At the RPBE ΔSCF on r2SCAN+rVV10 geometries level, a surface Co atom (bonded to 9 Co, and to C of the adsorbate; 0.1 Å above the adsorbate-free surface's top heavy atom; one of 2 alike) beside the adsorbed product of the step OMe* → O* + CH3* (earlier: OMe is adsorbed alone) on clean Co(0001) (areal coverage of 1.19 per square nanometer) (remark: the product may have lower forms; about the mean of a spin-split line) shows a Co 2p3/2 binding energy shift relative to the substrate peak of -0.09 eV.